Calculated properties

DFT-r2SCAN predicts that InSc4GeN2 [P-6m2] has an elastic stiffness C11 of 228 GPa, an elastic stiffness C12 of 66.0 GPa, an elastic stiffness C13 of 60.9 GPa, an elastic stiffness C33 of 237 GPa and an elastic stiffness C44 of 79.1 GPa. r2SCAN+U predicts that quadruple perovskite Mn7BiO12 [C2/m] has a mean Bader atomic volume of bismuth of 15.7 Å^3, a mean Bader atomic volume of manganese of 8.2 Å^3 and a mean Bader atomic volume of oxygen of 11.3 Å^3. DFT-r2SCAN gives MoTiB2 [Amm2] an imaginary part of the dielectric constant due to interband transitions at 3 eV of 14 and an imaginary part of the dielectric constant due to interband transitions at 5 eV of 13. DFT-r2SCAN predicts that LaCoSn3 [Cmmm] has a partial DOS of La 5d states at EF per eV and La atom of 0.55, a partial DOS of La 4f states at EF per eV and La atom of 0.069, a partial DOS of Co 3d states at EF per eV and Co atom of 1.13, a partial DOS of Sn 5s states at EF per eV and Sn atom of 0.026 and a partial DOS of Sn 5p states at EF per eV and Sn atom of 0.19.